Calculations on bcc tantalum (under biaxial strain of +4.5% in the (110) plane) with DFT (PBEsol) yield a density of states N(E) averaged over approximately E_F ± 0.2 eV of 1.447 states/eV per atom, a mean Fermi velocity ⟨v_F⟩ of 5.500 10⁵ m/s, an E_strained − E_unstrained of 55.26 meV per atom and a mean biaxial stress (tension positive) of 9.651 GPa. With DFT (PBEsol), we obtain for PdAu3 (space group I4/mmm, tetragonal) (uniaxial [001] strain of -0.75%) a density of states N(E) averaged over approximately E_F ± 0.2 eV of 0.325 states/eV per atom, a mean Fermi velocity ⟨v_F⟩ of 9.218 10⁵ m/s, an E_strained − E_unstrained of 0.152 meV per atom and a uniaxial stress (tension positive) of -0.317 GPa. With DFT (PBEsol), we obtain for B2 AgCd a density of states N(E) averaged over approximately E_F ± 0.2 eV of 0.246 states/eV per atom, a mean Fermi velocity ⟨v_F⟩ of 15.63 10⁵ m/s, a Voigt–Reuss–Hill shear modulus of 19.91 GPa, a Young's modulus (Voigt–Reuss–Hill average) of 55.93 GPa, a C11 of 99.96 GPa and a C12 of 96.43 GPa. Calculations on AgAu (space group R-3m) with DFT (r2SCAN) yield a density of states N(E) averaged over approximately E_F ± 0.2 eV of 0.258 states/eV per atom and a mean Fermi velocity ⟨v_F⟩ of 14.16 10⁵ m/s.